DFT results

MgCdSe2 [R3m], (11-20) surface, 10.8 Å film / DFT (r2SCAN) / surface energy: 0.45 J/m2
Al1 Ga2 N3(11-20) [P3m1, no. 156], t_film = 6.3 Å / SevenNet-l3i5+D3(BJ) (machine-learned potential) / surface energy: 2.25 J/m2
Al3 N4 Y1(1 0 0) [C2/m, no. 12], t_film = 9.9 Å / DFT-PBEsol (remark: doubtful: it includes the strain energy of another functional's geometry) / surface energy: 2.13 J/m2
SnSi2 [I4/mmm], (100) surface, 8.3 Å film / DFT-PBE (remark: doubtful: it includes the strain energy of another functional's geometry) / surface energy: 0.74 J/m2
bcc Cr(1 1 1), t_film = 6.5 Å / DFT (r2SCAN) / surface energy: 3.84 J/m2 [measured: Cr (bcc, Im-3m): mean surface energy = 2.2 J/m²]
As2 Cd1 Sn1(11-20) [R-3m, no. 166], t_film = 8.0 Å / DFT-PBEsol / surface energy: 0.58 J/m2
Mg2CdZn2S5 [R3m], (11-20) surface, 3.9 Å film / DFT-PBEsol / surface energy: 0.40 J/m2
Ge1 Nb1 Si1 Ti1(0 1 0) [Cm, no. 8], t_film = 5.4 Å / DFT (r2SCAN) / surface energy: 1.36 J/m2
Fe1 Ni2(1 1 0) [I4/mmm, no. 139], t_film = 3.6 Å / EAM (force field) / surface energy: 1.79 J/m2
KSrCO3F [P-6m2], (11-20) surface, 13.1 Å film / DFT-PBE (remark: doubtful: it includes the strain energy of another functional's geometry) / surface energy: 0.43 J/m2
Pb2SSe [P4mm], (110) surface, 18.4 Å film / DFT-PBE / surface energy: 0.17 J/m2
In2 N4 Sc1 Y1(11-20) [R-3m, no. 166], t_film = 5.0 Å / DFT-PBEsol / surface energy: 2.21 J/m2
O3 Zn1 Zr1(11-20) [R3c, no. 161], t_film = 7.9 Å / SevenNet-l3i5+D3(BJ) (machine-learned potential) / surface energy: 1.36 J/m2
Si2 Ta1 Ti1(0 1 0) [P-6m2, no. 187], t_film = 8.7 Å / vdW-DF-cx (remark: doubtful: it includes the strain energy of another functional's geometry) / surface energy: 2.35 J/m2
HgTe [F-43m], (110) surface, 4.6 Å film / DFT-PBE (remark: doubtful: it includes the strain energy of another functional's geometry) / surface energy: 0.06 J/m2
rock-salt KCl(0 0 1), t_film = 18.7 Å / DFT-PBEsol / surface energy: 0.13 J/m2 [measured: surface energy = 0.11 J/m² (single crystal, (001) face, 298 K, in air, cleavage)]
OsS2 [Pnnm], (100) surface, 18.0 Å film / DFT (r2SCAN) / surface energy: 2.22 J/m2
Rb2ClI [P4/mmm], (110) surface, 8.8 Å film / DFT-PBEsol / surface energy: 0.14 J/m2
Zr6CN5 [C2/m], (100) surface, 4.8 Å film / MACE-MPA-0 (machine-learned potential) / surface energy: 2.51 J/m2
Co2 Ni1 Si3 Ti3(1 1 0) [Amm2, no. 38], t_film = 5.2 Å / DFT-PBE (remark: doubtful: it includes the strain energy of another functional's geometry) / surface energy: 2.56 J/m2
ZnSnN2 [P-6m2], (11-20) surface, 5.5 Å film / DFT-PBE / surface energy: 0.90 J/m2
C5 Ta2 Ti1 W2(1 1 0) [I4/mmm, no. 139], t_film = 6.6 Å / DFT-PBEsol / surface energy: 1.68 J/m2
Ag2 Cu1 Sb1(0 1 0) [Pmn2_1, no. 31], t_film = 10.3 Å / PBE+D3(BJ) (remark: doubtful: it includes the strain energy of another functional's geometry) / surface energy: 0.89 J/m2
BaTl2 [P63/mmc], (10-10) surface, 4.5 Å film / PET-OMat-S (machine-learned potential) / surface energy: 0.52 J/m2
O8 Ti3 Zr1(0 1 0) [Cmmm, no. 65], t_film = 9.8 Å / DFT-PBE (remark: doubtful: it includes the strain energy of another functional's geometry) / surface energy: 0.72 J/m2
Br1 Cl1 Na2(1 1 0) [P4/mmm, no. 123], t_film = 8.7 Å / DFT-PBEsol / surface energy: 0.14 J/m2
In3 Sc1 Te4(1 0 0) [I-42m, no. 121], t_film = 12.4 Å / MACE-MPA-0 (machine-learned potential) / surface energy: 0.09 J/m2
C1 Hf1 N1 Ti1(11-20) [R3m, no. 160], t_film = 9.4 Å / PET-MAD-S 1.6 (machine-learned potential) / surface energy: 3.50 J/m2
Co1 Cu1(11-20) [P-6m2, no. 187], t_film = 3.7 Å / DFT-PBE (remark: doubtful: it includes the strain energy of another functional's geometry) / surface energy: 2.38 J/m2
α-SnS [Pnma], (110) surface, 5.7 Å film / DFT-PBE / surface energy: 0.37 J/m2
Au1 Ge2 Sb1 Te5(11-20) [P3m1, no. 156], t_film = 4.2 Å / PET-OMAD-S (machine-learned potential) / surface energy: 0.24 J/m2
Al1 B2 N3(0 1 0) [Cc, no. 9], t_film = 8.0 Å / DFT-PBEsol / surface energy: 2.29 J/m2